DFT results

## rhombohedral CsKH6SnO6 (R3, no. 146), +2% biaxial strain in the (0001) plane
HSE06@PBE results
calculated minimum direct band gap: 5.484 eV

## rhombohedral InGa2AlS6 (R3, no. 146)
HSE06@PBE results
calculated minimum direct band gap: 2.210 eV

## sinoite (disilicon dinitride oxide)
DFT-LDA results
calculated minimum direct band gap: 6.039 eV

## monoclinic MgZnSn2O6 (Pm, no. 6), +1.5% uniaxial strain along [010]
HSE06@PBE results
calculated minimum direct band gap: 2.106 eV

## ScTeCl, two-dimensional crystal
PW91 results
calculated minimum direct band gap: 2.113 eV

## orthorhombic BaPbZr2O6 (Pmm2, no. 25), +1.6% uniaxial strain along [001], other dimensions held
PBE0@PBE results
calculated minimum direct band gap: 5.684 eV

## tetragonal GeSi7 (P-4m2, no. 115)
HSE06@PBE results
calculated minimum direct band gap: 1.216 eV

## ZrSi3C4 (P3m1)
GGA-PBE results
calculated minimum direct band gap: 1.201 eV

## tetragonal LuBiAl2O6 (P4/mmm, no. 123)
HSE06@PBE results
calculated minimum direct band gap: 4.290 eV

## orthorhombic Pb3ZrSn2O9 (Pmm2, no. 25)
HSE06@PBE results
calculated minimum direct band gap: 3.354 eV

## PtSe (P42/mmc), on the lattice of PtS
HSEsol results
calculated minimum direct band gap: 1.637 eV

## tetragonal Pb2GaTaN4 (P4mm, no. 99), at 9 GPa
GGA-PBEsol results
calculated minimum direct band gap: 0.767 eV

## BiSbSeTe2, two-dimensional crystal
HSE03 results
calculated minimum direct band gap: 1.322 eV

## trigonal GeSi5C6 (P3m1, no. 156)
HSE06 hybrid DFT results
calculated minimum direct band gap: 4.117 eV

## orthorhombic HgZnPI (Pmm2, no. 25), -2% biaxial strain in the (001) plane
PBE+D3(BJ) results
calculated minimum direct band gap: 1.190 eV

## 8H-zinc sulfide (P63mc, no. 186), +1.5% uniaxial strain along [0001]
PBE+U results
calculated minimum direct band gap: 2.272 eV
measured: unstrained ZnS (8H, P63mc): band gap 3.83 eV

## PtSe2 (platinum diselenide), two-dimensional crystal, +4.8% biaxial strain in its plane
r2SCAN meta-GGA results
calculated minimum direct band gap: 1.318 eV

## cubic BaPbTi2O6 (Fm-3m, no. 225)
LDA (VWN) results
calculated minimum direct band gap: 1.781 eV

## tetragonal ZnSO4 (zinc sulfate) (I-4, no. 82)
HSE06@PBE results
calculated minimum direct band gap: 7.138 eV

## BiAsSe2Te, two-dimensional crystal
revPBE+D3(BJ) results
calculated minimum direct band gap: 1.293 eV

## rhombohedral CdHgSSe (R3m, no. 160), -1% uniaxial strain along [0001]
HSE06 hybrid DFT results
calculated minimum direct band gap: 0.468 eV

## chalcopyrite copper gallium telluride (I-42d, no. 122)
DFT-LDA results
remark: doubtful: the gap is so narrow that the bands may be crossed or inverted
calculated minimum direct band gap: 0.047 eV
measured: band gap 1.23 eV (chalcopyrite)

## rutile tin dioxide, +1% biaxial strain in the (001) plane
HSE06@PBE results
calculated minimum direct band gap: 2.256 eV
measured: unstrained SnO2 (rutile, P42/mnm): band gap 3.7 eV (0 K)

## monoclinic ZnSiO3 (zinc metasilicate) (Cm, no. 8)
HSE03 results
calculated minimum direct band gap: 2.201 eV